When rhombohedral Sn2O3 (space group R-3) (-1.2% (0001) biaxial strain) is calculated with r²SCAN+rVV10, the out-of-plane strain normal to (0001) is 1.238 %.
We ran r2SCAN on AlB4N5 (space group R3m) (+1% biaxial strain in the (0001) plane) and found that its out-of-plane strain normal to (0001) is -0.200 %.
When lonsdaleite Ge (+2.4% (0001) biaxial strain) is calculated with r2SCAN, the out-of-plane strain normal to (0001) is -0.696 %.
When rhombohedral KZn2BO3Cl2 (space group R32) (+0.75% (0001) biaxial strain) is calculated with HSE06, the out-of-plane strain normal to (0001) is -0.919 %.